At the r2SCAN+rVV10 with HSE06 band edges level, I4/m Ta4N5(100) on Fm-3m SrS(100), fit 2 (remark: this method failed a lab check: a barrier's change between two metals on one substrate) shows an electron injection barrier of 0.322 eV and a hole injection barrier of 3.09 eV.